{"compound": "Au3In", "space_group": "Fm-3m", "method": "PBEsol", "mean density of states in a window of roughly ±0.2 eV centred on E_F [states/eV per atom]": 0.282, "mean Fermi velocity ⟨v_F⟩ [10⁵ m/s]": 13.40}
{"compound": "face-centered cubic lithium", "method": "r2SCAN", "mean density of states in a window of roughly ±0.2 eV centred on E_F [states/eV per atom]": 0.460, "mean Fermi velocity ⟨v_F⟩ [10⁵ m/s]": 8.628}
{"compound": "Si2GeSn", "space_group": "Pmma", "system": "+0.8% uniaxial strain along [100]", "method": "PBE", "mean density of states in a window of roughly ±0.2 eV centred on E_F [states/eV per atom]": 0.088, "strain energy [meV per atom]": 0.267, "uniaxial stress (+ tensile, − compressive) [GPa]": 0.657}
{"compound": "L1₀-ordered AuAg", "system": "ε_[100] = -3%, uniaxial", "method": "PBE+D3(BJ)", "mean density of states in a window of roughly ±0.2 eV centred on E_F [states/eV per atom]": 0.256, "mean Fermi velocity ⟨v_F⟩ [10⁵ m/s]": 12.97, "uniaxial stress (+ tensile, − compressive) [GPa]": -5.675}